Computed values

Ga dangling bond back-bonded to three N atoms near the interface of Si3N4 on the polar faces of GaN, 0.6 Å into the GaN from interface 1, the Ga face, (0001), of GaN against Si3N4, total charge 0, reaction: Ga• + H2 → Ga-H + H by DFT (r2SCAN) (remark: one path at one site in one model; an end point may not be fully relaxed; not checked against measurements) -> E(separated products) − E(separated reactants) 1.13 eV
dangling bond of Si3≡Si• type near the Si(001)/HfSiO4 interface, 0.5 Å into the Si from interface 2, the lower (001) face of Si against HfSiO4, total charge 0, reaction: Si• + H2 → Si-H + H by r2SCAN+rVV10 (remark: one path at one site in one model; an end point may not be fully relaxed; the same calculation in HSE06 missed its lab check) -> E(separated products) − E(separated reactants) 1.17 eV
a Si dangling bond (backed by three O) near the interface of SiO2 on Si(001) (model 2), 2.6 Å into the amorphous SiO2 from interface 1, total charge 0, reaction: Si• + HF → Si-F + H by LC-ωPBE (remark: one path at one site in one model; may include a change elsewhere in the stack; not checked against measurements) -> E(separated products) − E(separated reactants) -1.11 eV